Calculated properties

Compound	Case	Method	Remark	Result
La-doped HfO2/SiO2/Si(001)	mean line of the regular O atoms inside the amorphous HfO2 in a stack	PBEsol on HSE06 geometries	one small model of the interface	standard deviation over atoms of the initial-state O 1s shift 0.27 eV
a-InGaZnO4 (cooling rate 270 K/ps)	96 O atoms, non-defective cell, melt-quench realization 8	DFT-r2SCAN	not checked against measurements; a learned potential made the glass	standard deviation over atoms of the initial-state O 1s shift 0.38 eV; lowest initial-state O 1s binding-energy shift (relative to their mean) -0.75 eV; highest initial-state O 1s binding-energy shift (relative to their mean) 0.92 eV